First-principles data

compound & system & theory & remark & quadrupole coupling eQVzz/h of ⁷⁵As [MHz] & net spin on the atom (in its Voronoi cell) [electrons] \\
\hline
zinc-blende GaAs & vacancy on the Ga sublattice neighboring a Sn substitutional on Ga, charge 0, spin 1, about Cs symmetry, nucleus: As with 4 Ga at 2.45 to 2.47 Å, 7.87 Å from the atom with the most spin, mean of 2 alike & DD-PBE0 on HSE06 geometries & probably depends on the cell's size & 14.2 & 0.041 \\